* a C vacancy with added 4 H near the interface of SiO2 on the polar faces of 4H-SiC, 3.8 Å into the 4H-SiC from interface 1, the Si face, (0001), of 4H-SiC against SiO2: DFT-HSE06 (remark: one site in one model; one charge is only metastable; this method missed its lab check) transition level above valence band of 4H-SiC (+1/0) -0.30 eV